Computed values

When FeRh₂H (space group Immm, #71) is calculated with DFT (r2SCAN), the volume is 11 Å³ per atom.

When Ga₂RuO₆ (space group P2₁/c, #14) is calculated with DFT (r2SCAN), the volume is 10 Å³ per atom.

We ran DFT (r2SCAN) on La₂Th₂Pu (space group R3̄m, #166) and found that its volume is 33 Å³ per atom.

We ran r²SCAN+U on AuCrF₃ (space group Cm, #8) and found that its volume is 15 Å³ per atom.

When Y₃B (space group I4/mmm, #139) is calculated with DFT (r2SCAN), the volume is 27 Å³ per atom.

When MnPtO₄ (space group Fdd2, #43) is calculated with BEEF-vdW, the volume is 10 Å³ per atom.

When LaSnTaO₆ (space group P4/mmm, #123) is calculated with r²SCAN+rVV10, the volume is 14 Å³ per atom.

When SrW₅Ge₃ (space group C2/c, #15) is calculated with DFT (r2SCAN), the volume is 20 Å³ per atom.

We ran r²SCAN+rVV10 on GaSiAsO₅ (space group P2₁/c, #14) and found that its volume is 14 Å³ per atom.

We ran r²SCAN+U on Cu₂Au₂TiO₄ (space group P2₁, #4) and found that its volume is 12 Å³ per atom.

When Sn₂SiTe₆ (space group Cm, #8) is calculated with r²SCAN+rVV10, the volume is 35 Å³ per atom.

When BaAg₃GaSe₄ (space group I222, #23) is calculated with DFT (r2SCAN), the volume is 24 Å³ per atom.